With DFT (r2SCAN), we obtain for Mg5Ni (C2/m) an electric field gradient (EFG) Vzz at nickel nuclei of -1.23 ×10²¹ V/m², a Ni-site field-gradient asymmetry parameter of 0.73, a magnitude of the Ni quadrupole coupling constant of 4.84 MHz and a highest-frequency Ni NQR line of 2.62 MHz.

With r2SCAN shifted to the HSE06 gap, we obtain for rhombohedral As1 Na1 P2 Zn4 (R-3m) a no(589 nm) of 4.08 and a real part of the refractive index for E ∥ c at 589 nm of 3.63.

Calculations on Ta3W2Rh (P4/mmm) with DFT (r2SCAN) yield a ⟨q_Bader⟩(Ta) of 0.90 e, a ⟨q_Bader⟩(W) of -0.72 e and a ⟨q_Bader⟩(Rh) of -1.25 e.

Calculations on tetragonal Fe2 Ga1 Zr2 (P4/mbm) with DFT (r2SCAN) yield an average volume per atom of 16.9 Å^3/atom.